DFT results

indium gallium oxide (amorphous, 2 In per 1 Ga), In atom (bonded to 6 O; 3.81 Å from the defect) at interstitial H (charge -1; as H on metal; nearest metals In at 1.8 Å, In at 2.0 Å, Ga at 2.4 Å, Ga at 3.3 Å and Ga at 3.6 Å); r2SCAN (remark: such values missed their lab check, which had only other elements; a learned potential made the glass; usually not the lowest form at this charge); nuclear quadrupole interaction constant C_Q(¹¹⁵In) 189 MHz; η (EFG) 0.64
single Cr atom adsorbed on clean AlN(10-10); transition-state theory on HSE06//r2SCAN+rVV10 with r2SCAN+rVV10's prefactor (remark: the same calculation in r2SCAN+rVV10 missed its lab check on barriers; assumes that the spin changes freely along the path); surface-diffusion hop rate per path, second-lowest-barrier direction, 25 °C 6e-05 s⁻¹; surface-diffusion hop rate per path, second-lowest-barrier direction, 100 °C 0.17 s⁻¹; surface-diffusion hop rate per path, second-lowest-barrier direction, 250 °C 1500 s⁻¹; surface-diffusion hop rate per path, second-lowest-barrier direction, 400 °C 220000 s⁻¹
a-In–Ga–Zn–O with cation ratio In:Ga:Zn = 2:3:1, O atom (bonded to 3 In; to 3 In and 1 Zn without the defect; 3.38 Å from the defect) at an O vacancy with one H 2.9 Å away (charge -1; as H on metal; the missing O was bonded to 2 In and 2 Ga; the metals nearest to the vacant site are Zn at 0.9 Å, In at 2.2 Å, In at 2.4 Å, Ga at 2.6 Å and Zn at 3.4 Å); r2SCAN (remark: such values missed their lab check; a learned potential made the glass; metals trap two of the electrons, and in HSE06 such forms are almost never as stable as charge +1); ¹⁷O quadrupolar coupling constant C_Q 5.95 MHz; η (EFG) 0.38
rutile SnO<sub>2</sub> (P4<sub>2</sub>/mnm, No. 136), point defect Cr<sub>Sn</sub>, charge +1, spin 1/2, about D2h symmetry, nucleus: O with 1 Cr at 1.89 Å and 2 Sn at 2.15 Å, 1.89 Å from the atom with the most spin, mean of 2 alike; HSE06 (remark: the ground state is unsure); local p-channel spin population (PAW-sphere projection) -0.051 electrons
added Au atom in a-HfSiO<sub>4</sub>, charge +2, Fermi level at mid-gap, mean over cells' lowest sites; HSE06 on r2SCAN geometries (remark: not checked against measurements; a learned potential made the glass); E<sub>sol</sub> vs. isolated Au atom 0.45 eV
β-Ga<sub>2</sub>O<sub>3</sub> (C2/m, No. 12), Ca<sub>Ga</sub>–Ge<sub>Ga</sub>, charge +1, spin 1/2, on the Ga site with 4 O at a mean 1.84 Å and the Ga site with 6 O at a mean 2.00 Å, about C1 symmetry, nucleus: Ca with 6 O at 2.18 to 2.31 Å, part of the defect, 2.31 Å from the atom with the most spin; r2SCAN on HSE06 geometries; ⁴³Ca quadrupolar coupling constant C<sub>Q</sub> -3.24 MHz; local spin population from Voronoi analysis -0.002 electrons
gallium zinc oxide (amorphous, 5 Ga per 1 Zn), Ga atom (bonded to 4 O; 3.26 Å from the defect) at interstitial H (charge -1; as a hydroxyl; nearest metals Ga at 2.3 Å, Ga at 2.4 Å, Ga at 2.6 Å, Zn at 2.7 Å and Ga at 3.1 Å); r2SCAN (remark: such values missed their lab check; a learned potential made the glass; metals trap two of the electrons); C_Q(⁷¹Ga) 20.1 MHz; η (EFG) 0.64
Al3Zr (I4/mmm), randomly placed interstitial N atoms, D023 structure, 5.8 per 100 lattice sites; PBEsol (remark: the interstitials may not be on their most stable site); r.m.s. atomic displacement √⟨u²⟩ relative to the lattice sites 0.05 Å; largest principal strain against the equal-volume perfect lattice in any cell, good to 2 points 0.4 %; mean number of aluminum neighbours around an interstitial 5; mean number of zirconium neighbours around an interstitial 1
Ir/Ir(111), single adatom at a B-type step with alternating Ir and Sb edge atoms; transition-state theory on r2SCAN+rVV10 (remark: this method missed its lab check on barriers; the search for paths was incomplete; the adatom is metastable, as it's lower once it enters or rearranges the surface; a saddle lies slightly off the traced path; the added element's arrangement is assumed); edge-diffusion jump rate per path along the base of the step at 25 °C 0.0044 s⁻¹
alpha-Al<sub>2</sub>O<sub>3</sub>, C<sub>Al</sub>–Hf<sub>Al</sub>, charge +1, spin 1/2, about C3 symmetry; r2SCAN on HSE06 geometries (remark: this charge is never the stable one); total net spin on aluminum atoms 0.04 electrons; total net spin on carbon atoms 0.69 electrons; total net spin on hafnium atoms 0.00 electrons; total net spin on oxygen atoms 0.27 electrons
Cl at the Σ11 (113)[1-10] STGB in bcc W, one solute atom per 1.00 nm²; r2SCAN (remark: not checked against measurements); energy change on moving the solute from a substitutional site in bulk W to its most stable site on either fracture surface -7.96 eV
initially bare Ru(10-10), after adsorbing 2.2 I per nm², reaction 1/2 I2(g) → I(surface), 0.92 nm² cell; rev-vdW-DF2//r2SCAN+rVV10 (remark: r2SCAN+rVV10 missed its lab check; r2SCAN+rVV10's magnetism here may be an artefact); mean energy of reaction for building up this coverage from zero -2.44 eV; coverage-averaged reaction energy, 1.1 nm⁻² → this coverage -2.48 eV